DFT results

crystal & space group & system & theory & remark & E_form [eV/atom] \\
\hline
C₆H₇FO₃ & P1, triclinic & - & DFT (LDA) & doubtful: it includes the strain energy of another functional's geometry & -0.48 \\
F₃InK & R3, rhombohedral & - & DFT-PBEsol & - & -2.46 \\
Al₅Ni₂Ti & I4/mmm, tetragonal & - & RPA@r2SCAN & - & -0.52 \\
Ba2SnO2Te2 & P21/m & - & DFT-PBEsol & - & -1.73 \\
CaTiN2 & I41/amd & - & DFT-r2SCAN & - & -1.43 \\
C₁₂H₂₄As₂Te₂ & P1̄, triclinic & - & rVV10 & - & -0.05 \\
Ca₂Cu₃O₆Ru & C2/m, monoclinic & - & DFT-r2SCAN & - & -1.69 \\
Cu₄Ge₂Ni₅Sb & P3m1, trigonal & - & DFT (LDA) & doubtful: it includes the strain energy of another functional's geometry & -0.05 \\
Hg₄Mg₃Se₇ & R3m, rhombohedral & - & PET-MAD-S 1.6 (machine-learned potential) & - & -0.77 \\
Fe₆Mn & C2/m, monoclinic & - & SevenNet-l3i5 (machine-learned potential) & not the ground state & -0.04 \\
CoGa₂MgSr & P4/mmm, tetragonal & spins ferromagnetic & DFT-r2SCAN & doubtful: it includes the strain energy of another functional's geometry & -0.26 \\
Ti3TaC2N2 & R-3m & - & PET-OMAD-S (machine-learned potential) & - & -1.42 \\